According to DFT (PBEsol), nickel impurity at the CSL Σ3 (112)[1-10] symmetric tilt boundary in face-centred cubic rhodium (one solute atom per 0.71 nm²) (remark: the same calculation in r2SCAN missed its lab check) has an energy change on moving the solute from a substitutional site in bulk Rh to the most stable segregation site of -0.18 eV.